## MoSiGe (space group P3_212)
PBEsol+DMFT results
largest screened d-shell local moment in the paramagnetic phase: 0.032 Bohr magnetons
instantaneous d-shell moment (maximum over sites): 1.699 Bohr magnetons